Iodine substituting for tellurium (site 2 of 4) in NbMo3Se4Te4 (No. 156) (25% I doping) was studied in HISS (remark: doubtful: the average over energy may be far from the value at the Fermi level itself, and can even change the other way), where its mean density of states in a window of roughly ±0.4 eV centred on EF equals 0.096 states/eV per atom.
Within PBEsol, FeCo5Ga6 (Immm) is found to have a mean density of states in a window of roughly ±0.4 eV centred on EF of 0.517 states/eV per atom, an isotropic shear modulus μ (Hill approximation) of 100.6 GPa, a Young's modulus (Voigt–Reuss–Hill average) of 259.1 GPa, a VRH Poisson's ratio of 0.287, a speed of sound (longitudinal, polycrystalline) of 6.021 km s⁻¹ and a polycrystalline shear wave velocity of 3.291 km s⁻¹.
Within r²SCAN+SOC, the Ti-In compound Ti5In (No. 189) is found to have a mean density of states in a window of roughly ±0.4 eV centred on EF of 1.038 states/eV per atom.
Ag substituting for Au in ZrPd9Au2 (P4/mmm) (1 in 4) was studied in PBEsol, where its mean density of states in a window of roughly ±0.4 eV centred on EF equals 0.848 states/eV per atom.